PBE0-D3(BJ)//ωB97X-D3(BJ) run on electron-induced fragmentation of a free Ru(C₆H₆) molecule into a singly charged ruthenium cation, neutral C₆H₆ and 2 outgoing electrons (remark: not checked against measurements; an atom's spin-orbit lowering may be too small) finished: thermochemical threshold at 0 K = 9.08 eV
ωB97M-V//ωB97X-D3(BJ) run on electron-impact cracking of Si₂H₅Cl gas to SiH₂Cl⁺ + SiH₃ + 2e⁻, parent molecule: chlorodisilane (remark: not checked against measurements) finished: thermochemical threshold at 0 K = 11.03 eV
r²SCAN-D4//ωB97X-D3(BJ) run on gas-phase ion-pair formation e⁻ + StBu → (CH3)2CS⁺ + CH3⁻ + e⁻, parent molecule: tert-butanethiyl radical (remark: not checked against measurements) finished: thermochemical threshold at 0 K = 9.63 eV
ωB97M-V//ωB97X-D3(BJ) run on ion-pair production in the gas phase (e + FeBr(CO)₂ → CO⁺ + FeBr(CO)⁻ + e) (remark: not checked against measurements; unsure, as CCSD(T) disagrees; a ground state's spin is unsure; spin-contaminated) finished: thermochemical threshold at 0 K = 13.53 eV
PBE0-D3(BJ)//ωB97X-D3(BJ) run on gas-phase dissociative ionization e⁻ + Fe(CO)4(NCMe) → Fe(CO)4 + MeCN⁺ + 2 e⁻, NCMe: acetonitrile (remark: not checked against measurements; the double hybrid and the other functionals disagree; a ground state's spin is unsure) finished: thermochemical threshold at 0 K = 12.72 eV
B2GP-PLYP-D3(BJ)//ωB97X-D3(BJ) run on the gas-phase dissociative ionization e⁻ + Si(OMe)2(OtBu) → Si(OMe)(OtBu) + OCH3⁺ (rearranged) + 2 e⁻ (remark: not checked against measurements) finished: thermochemical threshold at 0 K = 10.05 eV
B2GP-PLYP-D3(BJ)//ωB97X-D3(BJ) run on reaction WOBr(g) + e⁻ → WO(g) + Br⁻(g) (remark: not checked against measurements; a ground state's spin is unsure) finished: thermochemical threshold at 0 K = 0.64 eV
B2GP-PLYP-D3(BJ)//ωB97X-D3(BJ) run on dissociative electron ionisation of an isolated BH₂(NH₃) molecule into BH(NH₃)⁺, atomic hydrogen and 2 outgoing electrons (remark: not checked against measurements) finished: thermochemical threshold at 0 K = 10.20 eV
r²SCAN-D4//ωB97X-D3(BJ) run on gas-phase dissociative electron attachment e⁻ + Mo(NtBu)Br → Mo(NtBu) + Br⁻ (remark: not checked against measurements; a ground state's spin is unsure) finished: thermochemical threshold at 0 K = 1.54 eV
ωB97M-V//ωB97X-D3(BJ) run on the gas-phase ion-pair formation e⁻ + GaClBr → GaBr⁺ + Cl⁻ + e⁻ (remark: not checked against measurements) finished: thermochemical threshold at 0 K = 8.05 eV
r²SCAN-D4//ωB97X-D3(BJ) run on dissociative electron ionisation of an isolated CoBr(CO) molecule into Co(CO)⁺, atomic bromine and 2 outgoing electrons (remark: not checked against measurements) finished: thermochemical threshold at 0 K = 11.41 eV
r²SCAN-D4//ωB97X-D3(BJ) run on gas-phase electron-impact dissociative ionization CHFCl₂ + e⁻ → Cl⁺ + CHFCl + 2e⁻ finished: thermochemical threshold at 0 K = 16.31 eV
ωB97M-V//ωB97X-D3(BJ) run on the gas-phase dissociative ionization e⁻ + SnH2(OH) → SnH(OH) + H⁺ + 2 e⁻ (remark: not checked against measurements) finished: thermochemical threshold at 0 K = 14.96 eV
B2GP-PLYP-D3(BJ)//ωB97X-D3(BJ) run on ion-pair production in the gas phase (e + RhCl(CO) → CO⁺ + RhCl⁻ + e) (remark: not checked against measurements; a ground state's spin is unsure) finished: thermochemical threshold at 0 K = 14.64 eV
ωB97M-V//ωB97X-D3(BJ) run on gas-phase dissociative electron attachment e⁻ + GeH3Et → GeH3⁻ + C2H5 (remark: not checked against measurements) finished: thermochemical threshold at 0 K = 1.51 eV
ωB97M-V//ωB97X-D3(BJ) run on reaction GaCl₂Br(g) + e⁻ → GaClBr(g) + Cl⁻(g) (remark: not checked against measurements) finished: thermochemical threshold at 0 K = 0.48 eV
B2GP-PLYP-D3(BJ)//ωB97X-D3(BJ) run on the gas-phase dissociative ionization e⁻ + GaH(OH) → Ga(OH)⁺ + H + 2 e⁻ (remark: not checked against measurements) finished: thermochemical threshold at 0 K = 10.56 eV
B2GP-PLYP-D3(BJ)//ωB97X-D3(BJ) run on gas-phase dissociative electron attachment e⁻ + MoCpBr → MoCp⁻ + Br (remark: not checked against measurements) finished: thermochemical threshold at 0 K = 3.97 eV
r²SCAN-D4//ωB97X-D3(BJ) run on gas-phase dissociative ionization e⁻ + GaMe(OMe)2 → Ga(OMe)2⁺ + CH3 + 2 e⁻ (remark: not checked against measurements) finished: thermochemical threshold at 0 K = 10.47 eV
CCSD(T)//ωB97X-D3(BJ) run on dissociative electron ionisation of an isolated PH₂ molecule into PH⁺, atomic hydrogen and 2 outgoing electrons (remark: not checked against measurements) finished: thermochemical threshold at 0 K = 13.37 eV
r²SCAN-D4//ωB97X-D3(BJ) run on gas-phase electron-impact dissociative ionization BeI₂ + e⁻ → I⁺ + BeI + 2e⁻ (remark: not checked against measurements) finished: thermochemical threshold at 0 K = 14.27 eV
CCSD(T)//ωB97X-D3(BJ) run on ion-pair production in the gas phase (e + SiH(OSiH₃) → Si(OSiH₃)⁺ + H⁻ + e) (remark: not checked against measurements) finished: thermochemical threshold at 0 K = 8.66 eV
B2GP-PLYP-D3(BJ)//ωB97X-D3(BJ) run on the gas-phase ion-pair formation e⁻ + TaMeCl → TaMe⁺ + Cl⁻ + e⁻ (remark: not checked against measurements; a ground state's spin is unsure) finished: thermochemical threshold at 0 K = 8.16 eV
ωB97M-V//ωB97X-D3(BJ) run on ion-pair production in the gas phase (e + ZrF₄(PH₃) → ZrF₃(PH₃)⁺ + F⁻ + e) (remark: not checked against measurements) finished: thermochemical threshold at 0 K = 9.59 eV